Calculated properties

We ran RPBE on C [Fd-3m] ([211] tensile deformation with full transverse and shear relaxation) (remark: the same calculation in r2SCAN missed its lab check) and found that its theoretical tensile strength, taken at the first true-stress peak is 85.6 GPa. We ran LDA on rescaled PBEsol geometries on a surface step running in the [011] direction on the (100) facet with aluminum termination of RuAl [Pm-3m] (unreconstructed, one layer high, from the vicinal (2 -1 1) surface with terraces 4.2 Å wide, second lowest-energy edge termination in PBEsol at midway chemical potentials, whose least coordinated atom is Al with 4 neighbours, with 1 more Al atom per period than the crystal and its terraces would have) (remark: the same calculation in r2SCAN+rVV10 missed its lab check) and found that its step formation energy per period at chemical potentials midway between the elemental limits is 1884 meV, its ledge energy per unit length at the centre of the chemical potential window set by the pure elements is 449.9 meV/Å, its step energy per repeat unit under Ru-rich conditions (Δμ_Ru = 0 relative to elemental Ru) is 2512 meV and its step energy per repeat unit under Al-rich conditions (Δμ_Al = 0 relative to elemental Al) is 1256 meV. When Al(CH3CH(CH2)CH3)Cp adsorbed on Al/Rh-terminated RhAl(110) is calculated with rev-vdW-DF2, the minimum adsorbate–surface Al–Rh distance is 2.52 Å, the shortest bond from adsorbate Al to surface Al is 2.60 Å, the minimum adsorbate–surface C–Rh distance is 2.26 Å, the minimum adsorbate–surface C–Al distance is 2.25 Å, the max. Al-C bond length (adsorbate) is 2.30 Å and the d_max(C-C) within the adsorbate is 1.54 Å. We ran DFT (PBEsol) on Au_3 cluster adsorbed on Rh(111) (most stable three-dimensional or standing geometry) and found that its shortest Au-Au internuclear distance in the cluster is 2.60 Å, its distance to the nearest surface Rh atom is 2.63 Å, its Bader net charge on the supported cluster (positive = electron-deficient) is -0.28 e, its sum of the Hirshfeld spin moments of the cluster atoms is 0.0 μB and its E_adh (vs. isolated cluster at its as-adsorbed geometry, positive if bound) is 5.62 eV. We ran RPBE//r2SCAN+rVV10 on the reaction O-H* + O-MoCl4* → (O)2MoCl3* + HCl (later ligand exchange; following O-H* + MoCl5 → O-MoCl4* + HCl; the grafted Mo is bonded to one O of the surface) on hydroxyl-terminated α-Al2O3(0001), 15.3 bridging OH per nm² (cell cross-section 1.37 nm² parallel to the surface) (remark: not checked against measurements; other bonds change too) and found that its reaction energy ΔEr to the isolated products is 0.43 eV, its ΔEr to the adsorbed product state, prior to desorption is 0.18 eV and its desorption energy of the volatile product is 0.25 eV. When the reactant complex of the gas-phase protolysis Pt(acac)2 + HCOOH → Pt(HCOO)(acac) + Hacac (singlet; Hacac: acetylacetone (enol), acac: acetylacetonate) is calculated with ωB97X-D3(BJ), the entropy minus the summed entropies of the isolated reactants, all at 1 bar and 298 K is -138.7 J/(mol K) and the Hirshfeld charge of the first reactant fragment is 0.08 e. We ran r2SCAN+rVV10 on the etch step SF6(g) → 3 F (each on 1 Ir) + SF3 (near the surface, with no covalent bond to it), where the SF3 is held as a cation (SF6 breaking its S-F bond) on bare Ir(111) surface (simulation cell with a 1.02 nm² cross-section parallel to the surface) (remark: a structure isn't fully relaxed) and found that its Bader charge of the reacting Ir atom at the transition state is 0.12 e, its Bader charge of the reacting S atom at the transition state is 3.20 e and its Bader charge of the reacting F atom at the transition state is -0.57 e. When near-interface oxygen vacancy in a-SiO2/a-InGaZnO4 (0.1 Å into the amorphous SiO2 from interface 2, total charge +1, reaction: H in the O vacancy → the vacancy + H on a nearby anion) is calculated with HISS + transition-state theory with a kT/h prefactor (remark: one path at one site in one model; may include a change elsewhere in the stack; not checked against measurements), the log10 of the forward rate constant (s⁻¹) from the ZPE-corrected barrier at 125 °C is -13.1, the log10 of the forward rate constant (s⁻¹) from the ZPE-corrected barrier at 400 °C is -2.2, the log10 kr (s⁻¹, ZPE-corrected, T = 125 °C) is -2.5 and the log10 kr (s⁻¹, ZPE-corrected, T = 400 °C) is 4.1. When an isolated pair of neutral Re and Pt atoms (lowest electronic state found) is calculated with scalar-relativistic r2SCAN, the highest occupied molecular orbital (HOMO) energy at r = 1.6 Å is -4.25 eV, the highest occupied molecular orbital (HOMO) energy at r = 1.8 Å is -4.16 eV, the highest occupied molecular orbital (HOMO) energy at r = 2 Å is -4.66 eV and the highest occupied molecular orbital (HOMO) energy at r = 2.2 Å is -5.03 eV. When amorphous Ta50Si20N30 with one Ta atom replaced by Ag (averaged over the different sites) is calculated with RPBE on r2SCAN geometries (remark: not checked against measurements; a learned potential made the glass), the substitutional energy with respect to bulk silver and bulk tantalum is 2.12 eV. We ran scalar-relativistic r2SCAN on an isolated pair of neutral Mn and Ga atoms (lowest electronic state found, spin-unrestricted) and found that its N↑ − N↓ at 0.25 Å separation is 0.00, its N↑ − N↓ at 0.3 Å separation is 0.00, its N↑ − N↓ at 0.35 Å separation is 0.00, its N↑ − N↓ at 0.4 Å separation is 0.00, its N↑ − N↓ at 0.45 Å separation is 0.00 and its N↑ − N↓ at 0.5 Å separation is 0.00. When the fluorine–vacancy complex (F_O–V_O) in monoclinic ZrO2 (+1 charge state, on two oxygen sites, the first with 4 zirconium neighbors at 2.15–2.27 Å, the second with 3 at 2.05–2.16 Å) is calculated with r2SCAN meta-GGA (remark: such values missed their lab check), the initial-state O 1s ΔBE referenced to the defect-free host (1 atom, distance to defect center 2.4 Å, algebraic minimum over 2 nonequivalent sites at that distance) is 0.23 eV, the O 1s BE shift vs. defect-free bulk in the initial-state approximation (single atom 2.4 Å from the defect centre, higher-valued of 2 environments at this distance) is 0.30 eV, the O 1s binding energy shift relative to defect-free bulk in the initial-state approximation (single atom 2.5 Å from the defect centre) is 0.25 eV, the O 1s binding energy shift relative to defect-free bulk in the initial-state approximation (single atom 3.0 Å from the defect centre) is 0.44 eV, the O 1s binding energy shift relative to defect-free bulk in the initial-state approximation (single atom 3.2 Å from the defect centre) is 0.21 eV and the O 1s binding energy shift relative to defect-free bulk in the initial-state approximation (single atom 3.4 Å from the defect centre) is 0.21 eV. We ran r2SCAN meta-GGA on interstitial F in amorphous In-Ga oxide (In:Ga = 2:1) (at a site where it rests at charge -1 as a fluoride ion, with F bonded to In at 2.25 Å, In at 2.25 Å, In at 2.42 Å, Fermi level at the conduction band minimum, against ½F2) (remark: a learned potential made the glass; not checked against measurements; one site in one model) and found that its formation energy at charge -1 is -2.96 eV. When a Zn atom (neighbours O at 1.86, 1.92 and 1.95 Å; nearest metal Zn at 2.73 Å; 2.51 Å from the defect) at an O vacancy (charge +2; the missing O was bonded to 4 Zn; nearest metals Zn at 2.1 Å, Zn at 2.4 Å, Zn at 2.5 Å, Zn at 2.9 Å and Ga at 3.0 Å) in amorphous Ga-Zn mixed oxide with a molar Ga-to-Zn ratio of 1:2 is calculated with HSE06 ΔSCF on r2SCAN geometries (remark: not checked against measurements; a learned potential made the glass; includes a lasting rearrangement of the glass; without the cell's charged background, about 0.2 eV higher per unit of positive charge), the Zn 2p chemical shift in binding energy, referenced to the average of all Zn sites in the defect-free film is 0.70 eV. We ran LAK on r2SCAN geometries on an H atom (neighbours In at 1.77 Å (which has 5 O), In at 2.18 Å (4 O); nearest O at 2.38 and 2.45 Å) at interstitial H (charge -1; as H on metal; nearest metals In at 1.8 Å, In at 2.2 Å, Zn at 2.4 Å, In at 2.5 Å and In at 3.1 Å) in amorphous oxide with a metal composition of In:Ga:Zn = 4:2:3 (remark: such values missed their lab check, which had only other elements; a learned potential made the glass; usually not the lowest form at this charge) and found that its nuclear quadrupole coupling constant C_Q of ²H is 0.048 MHz and its electric field gradient asymmetry parameter is 0.40. We ran optB86b-vdW on a bilayer of WSSe (Se-W-S from the bottom) on MoSSe (Se-Mo-S from the bottom) sliding from AbA BcB to AbA CaC stacking (stacking written from the bottom layer up, anion sites capitalized, lattice mismatch fully accommodated by strain) (remark: not checked against measurements; sensitive to the choice of valence shells) and found that its interlayer binding energy per unit area in the AbA CaC configuration is 25.55 meV Å⁻², its activation energy for sliding away from AbA CaC stacking is 20.12 meV per unit cell, its area-normalised barrier to interlayer sliding from AbA CaC stacking is 2.229 meV Å⁻², its sliding barrier (out of AbA BcB stacking) is 11.76 meV per unit cell and its maximum interlayer shear stress τ_max (from AbA CaC stacking) is 571 MPa.